Crystal	Case	Theory	Net Bader charge on the adsorbate [e]	Work function change on adsorption [eV]	Highest harmonic wavenumber of the adsorbate [cm-1]
CH3 on acac-precovered Ru(10-15) (1.8 acac/nm²)	1.69 nm² cell, acac: acetylacetonate	rev-vdW-DF2	-0.27	0.32	2988
BH3(ads) on B-precovered Rh(211) with an B areal density of 10.3 × 10^14 cm⁻²	simulation cell of 1.07 nm² in the surface plane	rev-vdW-DF2	-0.13	-0.14	2012
CH2CH2OH on the (111) surface of iridium precovered with 2.9 CH2CHCH2 species per nm²	simulation cell of 1.03 nm² in the surface plane	rev-vdW-DF2	-0.11	0.02	3536
HCOOH on the (110) surface of molybdenum precovered with 1.7 (CH3)3CN species per nm²	simulation cell of 1.75 nm² in the surface plane	rev-vdW-DF2	-1.03	-0.16	3479